Calculated properties

When Pb₂Li₇ (P3̄m1) is calculated with r2SCAN meta-GGA, the ΔH_f is -0.38 eV per atom.
When Bi₂WTi₄ (I4/mcm) is calculated with r2SCAN meta-GGA, the 11 component of the elastic stiffness tensor in Voigt notation is 144 GPa, the 12 component of the elastic stiffness tensor in Voigt notation is 48.2 GPa, the 13 component of the elastic stiffness tensor in Voigt notation is 39.8 GPa, the 33 component of the elastic stiffness tensor in Voigt notation is 149 GPa, the 44 component of the elastic stiffness tensor in Voigt notation is 38.5 GPa and the 66 component of the elastic stiffness tensor in Voigt notation is 57.4 GPa.
When SnNb₃Ta₄ (P4/mmm) is calculated with r2SCAN meta-GGA, the energy width ΔE of the hyperbolic window is 0.00 eV and the avg. Im ε_inter for λ from 800 to 2500 nm is 44.
When AlIn₄AgTe₈ (P4̄2m) is calculated with r²SCAN+rVV10, the 11 component of the elastic stiffness tensor in Voigt notation is 43.4 GPa, the 12 component of the elastic stiffness tensor in Voigt notation is 25.4 GPa, the 13 component of the elastic stiffness tensor in Voigt notation is 22.9 GPa, the 33 component of the elastic stiffness tensor in Voigt notation is 39.4 GPa, the 44 component of the elastic stiffness tensor in Voigt notation is 19.0 GPa and the 66 component of the elastic stiffness tensor in Voigt notation is 22.5 GPa.
We ran r2SCAN meta-GGA on ordered BaGa₀.₅Al₁.₅ (Pmm2) and found that its net magnetization is 0.01 Bohr magnetons per atom.
We ran r²SCAN+rVV10 on AuCs₃HF (P2₁/m) and found that its energy separation between the two highest valence bands is 0.00 eV.
When Zr2Ir3Ga9 (Cmcm) is calculated with r2SCAN meta-GGA, the ΔH_f is -0.62 eV per atom.
We ran r²SCAN+U on Np2O2Br5 (C2/m) and found that its average net Bader charge per Np atom is 2.44 e, its average net Bader charge per O atom is -1.05 e and its average net Bader charge per Br atom is -0.56 e.
We ran r2SCAN meta-GGA on Li3Y2PuS6 (C2/m) and found that its electron effective mass is 10.00 mₑ.
When MgPd2Sb (P4/mmm) is calculated with r2SCAN meta-GGA, the interband imaginary permittivity ε″ at 0.5 eV is 22, the interband imaginary permittivity ε″ at 0.75 eV is 32, the interband imaginary permittivity ε″ at 1 eV is 22, the interband imaginary permittivity ε″ at 1.25 eV is 11, the interband imaginary permittivity ε″ at 1.5 eV is 8.3 and the interband imaginary permittivity ε″ at 2 eV is 6.5.
When Al₁₂Co (Im3̄) is calculated with r2SCAN meta-GGA, the interband imaginary permittivity ε″ at 0.5 eV is 138, the interband imaginary permittivity ε″ at 0.75 eV is 80, the interband imaginary permittivity ε″ at 1 eV is 71, the interband imaginary permittivity ε″ at 1.25 eV is 74, the interband imaginary permittivity ε″ at 1.5 eV is 79 and the interband imaginary permittivity ε″ at 2 eV is 41.
When HgNa₂K₂P₂ (R3̄m) is calculated with r²SCAN+rVV10, the avg. Bader vol. (K) is 24.0 Å3, the avg. Bader vol. (Na) is 12.3 Å3, the avg. Bader vol. (Hg) is 45.3 Å3 and the avg. Bader vol. (P) is 47.3 Å3.
When TiI₂Cl (Amm2) is calculated with r²SCAN+U+rVV10, the Ti-site μ_spin magnitude (incl. SOC) is 0.80 μ_B.
We ran r²SCAN+rVV10 on TaNaBr₆ (R3̄) and found that its hole effective mass m_h* in the (001) plane is 3.9 mₑ and its hole effective mass along [001] is 1.4 mₑ.
We ran r2SCAN meta-GGA on NbCaO₃ (Imma) and found that its minimum niobium–oxygen bond distance d_min is 2.03 Å and its minimum calcium–oxygen bond distance d_min is 2.37 Å.
We ran r2SCAN meta-GGA on HfNiSr₂S₅ (Cmc2₁) and found that its 11 component of the elastic stiffness tensor in Voigt notation is 134 GPa, its 12 component of the elastic stiffness tensor in Voigt notation is 30.3 GPa, its 13 component of the elastic stiffness tensor in Voigt notation is 30.5 GPa, its 22 component of the elastic stiffness tensor in Voigt notation is 75.1 GPa, its 23 component of the elastic stiffness tensor in Voigt notation is 38.6 GPa and its 33 component of the elastic stiffness tensor in Voigt notation is 67.8 GPa.